First-principles data

Task: estimate the LAK ΔSCF on r2SCAN geometries result for an In atom (with a share of the trapped electrons; neighbours O at 2.09, 2.11, 2.14 and 2.33 Å; nearest metal Ga at 2.63 Å; 1.98 Å from the defect) at an O vacancy holding one H (charge -1; as H on metal; the missing O was bonded to 2 In, 1 Ga and 1 Zn; nearest metals Zn at 1.7 Å, Ga at 1.7 Å, In at 2.0 Å, In at 2.3 Å and Zn at 3.2 Å) in amorphous InGaZnO4 quenched at 3 K/ps (remark: not checked against measurements; a learned potential made the glass; it may ionize in a larger cell; metals trap two of the electrons, and in HSE06 such forms are almost never as stable as charge +1; without the cell's charged background, about 0.2 eV higher per unit of positive charge).
Answer: core-level In 3d binding-energy shift (relative to its element's mean in the defect-free film) -0.53 eV